Simulation summary

* Al4NiIr2Ru (P4mm, no. 99): BLYP density of states within about 0.2 eV of the Fermi level 0.213 states/eV per atom
* InCdRbCl6 (P312, no. 149), (11-20) surface plane, 13.3 Å film: HISS electron affinity 3.6 eV
* Ni3CoCa2As4 (P-4m2, no. 115), neutral Ni self-interstitial (Ni_i), 30-atom cell: TM density of states within about 0.4 eV of the Fermi level 0.496 states/eV per atom, spin polarisation near the Fermi level -7.57 %, net spin moment of the cell 4.436 μB, largest spin moment on one atom 1.127 μB
* NiCu2Sn4 (C2/m), (010) surface, 4.1 Å film: HSE work function 4.6 eV
* CoNiZn2 (Fm-3m), Pd substituting for Ni, 1 in 8: GAM density of states within about 0.4 eV of the Fermi level 0.913 states/eV per atom
* W3TaSe6Te2 (P-6m2, no. 187), neutral W vacancy (VW) (next to 6 Se), 36-atom cell: rev-vdW-DF2 density of states within about 0.4 eV of the Fermi level 0.552 states/eV per atom
* Al2GaP3 (C2221, no. 20), (110) surface plane, 5.2 Å film: HSE electron affinity 3.9 eV
* CaGe2O5 (Pbam), Cd substituting for Ge (5-fold site), 1 in 8: SCAN (remark: doubtful: it includes the strain energy of another functional's geometry) substitution energy 5.4 eV
* TaTlF6 (R-3m, no. 166), (11-20) surface plane, 3.9 Å film: GGA-PBEsol ionization potential 8.7 eV
* B2 PdCu (Pm-3m), Sn substituting for Cu, 1 in 16: r2SCAN+SOC substitution energy -1.8 eV
* Ca3V2O8 (tricalcium divanadate) (C2/m, no. 12): RS-DDH theoretical widest gap near the Fermi level 6.151 eV, theoretical gap between filled and empty levels 6.151 eV [measured: Ca3V2O8 (R3c): optical gap = 3.5 eV (fundamental absorption boundary, optical absorption)]
* Sc2Ir3Zn (P-3m1): BLYP volume 16 Å³/atom
* TlAsTe2 (R3m, no. 160): r²SCAN lattice constant a 4.207 Å, lattice constant c 24.48 Å
* Zr2N2Se (P63/mmc, no. 194), (10-11) surface plane, 6.1 Å film: HSE mean distance to the nearest neighbour 2.133 Å, distance between the film's outermost nuclei 5.349 Å, shortest distance between two atoms 1.870 Å
* MgC2 (magnesium dicarbide) (P42/mnm, no. 136), Ru substituting for Mg (RuMg), 1 in 16: r2SCAN+SOC substitution energy 2.3 eV
* Cr3Si-type trimolybdenum silicide, Sb substituting for Si (SbSi), 1 in 8: r2SCAN+D3(BJ)-ATM density of states within about 0.4 eV of the Fermi level 0.471 states/eV per atom